Computed values

Calculations on the solute In on the (0001) surface of Ru (P63/mmc) (unreconstructed, with the B step (close-packed, with a triangular microfacet), on the vicinal (01-19) surface with terraces 10.5 Å wide on average, between A and B steps in turn, one In per 8.1 Å of step, with In in place of a step-edge Ru atom) with PBEsol (remark: converged only to about 0.04 eV) yield a ΔΦ relative to the clean surface of -0.07 eV.

With PBEsol, we obtain for the W solute atom at the (100) surface of cubic copper (Fm-3m) (unreconstructed vicinal (9 -1 1) surface, steps along [011], terrace width 11.4 Å, one W per 7.6 Å of step length, W substituting for a surface-layer Cu atom at the foot of the step) (remark: converged only to about 0.04 eV) a ΔΦ relative to the clean surface of 0.11 eV.